We ran r²SCAN on the (100) surface of cubic GeTe (space group Fm-3m) and found that its ionization potential is 4.41 eV.
When the wurtzite cadmium oxide(10-10) surface is calculated with r²SCAN, the ionization potential is 5.67 eV.
We ran r²SCAN on the Sc3YO6(30-1) surface (space group P2_1/m) and found that its ionization potential is 6.22 eV.
We ran r²SCAN on the CuLaTeS(11-1) surface (space group P2_1/c) and found that its ionization potential is 4.73 eV.
We ran r²SCAN on the wurtzite zinc sulphide(11-20) surface and found that its ionization potential is 6.38 eV. In experiments on ZnS (phase not stated), the ionisation energy is 7.5 eV (photothreshold).
We ran r²SCAN+rVV10 on the (10-14) surface of sodium indate (NaInO2) (space group R-3m) and found that its ionization potential is 5.30 eV.
We ran r²SCAN+rVV10 on the SnSiO3(010) surface (space group P2/c) and found that its ionization potential is 6.07 eV.
We ran r²SCAN on the ordered Hf0.75Ti0.25O2(-112) surface (space group P-1) and found that its ionization potential is 7.14 eV.
When the (001) surface of Li4TeO5 (space group P-1) is calculated with r²SCAN, the ionization potential is 6.11 eV.
We ran r²SCAN on the ordered ZnTe0.5S0.5(010) surface (space group Cm) and found that its ionization potential is 5.77 eV.
We ran r²SCAN+rVV10 on the (210) surface of tribromofluoromethane (CBr3F) (space group Pnma) and found that its ionization potential is 7.15 eV.
When the (010) surface of K4GaAl2Si3O12Br (space group Cc) is calculated with r²SCAN, the ionization potential is 5.20 eV.